Cu1 Li1 Sb1(111) slab (F-43m), another cut of the same face | DFT (r2SCAN) | E_surf: 0.82 J/m²
Cs2Zn5O6 (P-4m2), (001) surface, another cut | r2SCAN+rVV10 (remark: may be polar) | E_surf: 0.61 J/m²
Pt3 S4 Y1(211) slab (Pm-3n) | r2SCAN+rVV10 | E_surf: 1.03 J/m²
BaAuH (P63/mmc), (10-10) surface | r2SCAN+rVV10 | E_surf: 0.66 J/m²